Computed values

formula; space group; theory; remark; result
cesium technetium fluoride Cs₂TcF₆; P-3m1, no. 164; r2SCAN; -; "max. phonon frequency 605 cm^-1; highest Γ-point LO phonon wavenumber 605 cm^-1; average phonon frequency 229 cm^-1; Debye temperature θD from the average phonon frequency 439 K; maximum phonon gap 224 cm^-1; phonon zero-point energy EZP 42.6 meV/atom"
CuGeF₆; P-1, no. 2; r2SCAN; -; "max. phonon frequency 721 cm^-1; highest Γ-point LO phonon wavenumber 721 cm^-1; average phonon frequency 316 cm^-1; Debye temperature θD from the average phonon frequency 605 K; maximum phonon gap 0 cm^-1; phonon zero-point energy EZP 58.7 meV/atom"
MnPtPaO6; C2/c; r2SCAN; -; "max. phonon frequency 650 cm^-1; highest Γ-point LO phonon wavenumber 638 cm^-1; average phonon frequency 351 cm^-1; Debye temperature θD from the average phonon frequency 674 K; maximum phonon gap 20 cm^-1; phonon zero-point energy EZP 65.3 meV/atom"
Co(O2)F2; P2/c; r²SCAN+U+rVV10; -; "max. phonon frequency 1615 cm^-1; average phonon frequency 301 cm^-1; Debye temperature θD from the average phonon frequency 577 K; maximum phonon gap 1110 cm^-1; phonon zero-point energy EZP 56.0 meV/atom; specific heat at constant volume at 298 K 0.810 J g⁻¹ K⁻¹"
potassium magnesium zinc selenide K₂MgZn₂Se₄; C2/m, no. 12; r²SCAN+rVV10; -; "max. phonon frequency 301 cm^-1; highest Γ-point LO phonon wavenumber 299 cm^-1; average phonon frequency 136 cm^-1; Debye temperature θD from the average phonon frequency 261 K; maximum phonon gap 0 cm^-1; phonon zero-point energy EZP 25.3 meV/atom"
rubidium scandium chromium oxide RbScCr₂O₈; C2/m, no. 12; r2SCAN; -; "max. phonon frequency 1040 cm^-1; highest Γ-point LO phonon wavenumber 1040 cm^-1; average phonon frequency 389 cm^-1; Debye temperature θD from the average phonon frequency 746 K; maximum phonon gap 369 cm^-1; phonon zero-point energy EZP 72.4 meV/atom"
Fe₄OF₆; P4₂/nmc, no. 137; r²SCAN+U; -; "max. phonon frequency 541 cm^-1; highest Γ-point LO phonon wavenumber 540 cm^-1; average phonon frequency 260 cm^-1; Debye temperature θD from the average phonon frequency 499 K; maximum phonon gap 0 cm^-1; phonon zero-point energy EZP 48.4 meV/atom"
magnesium nickel cobalt fluoride MgNiCoF₆; P-31c, no. 163; r²SCAN+U; -; "max. phonon frequency 563 cm^-1; highest Γ-point LO phonon wavenumber 563 cm^-1; average phonon frequency 298 cm^-1; Debye temperature θD from the average phonon frequency 571 K; maximum phonon gap 0 cm^-1; phonon zero-point energy EZP 55.4 meV/atom"
Sr₄Cu₂Fe₃O₈Se₂; I4/mmm, no. 139; r2SCAN; may be too low, without LO-TO splitting; max. phonon frequency 715 cm^-1
magnesium aluminum vanadium oxide MgAl₂VO₆; P1, no. 1; r²SCAN+U; -; "max. phonon frequency 837 cm^-1; highest Γ-point LO phonon wavenumber 837 cm^-1; average phonon frequency 448 cm^-1; Debye temperature θD from the average phonon frequency 859 K; maximum phonon gap 0 cm^-1; phonon zero-point energy EZP 83.3 meV/atom"
La-Ni-In compound LaNiIn; P-62m, no. 189; r2SCAN; -; "max. phonon frequency 195 cm^-1; average phonon frequency 103 cm^-1; Debye temperature θD from the average phonon frequency 197 K; maximum phonon gap 24 cm^-1; phonon zero-point energy EZP 19.1 meV/atom; specific heat at constant volume at 298 K 0.234 J g⁻¹ K⁻¹"
Li₅NBr₂; Immm, no. 71; r2SCAN; -; "max. phonon frequency 687 cm^-1; highest Γ-point LO phonon wavenumber 687 cm^-1; average phonon frequency 291 cm^-1; Debye temperature θD from the average phonon frequency 559 K; maximum phonon gap 14 cm^-1; phonon zero-point energy EZP 54.2 meV/atom"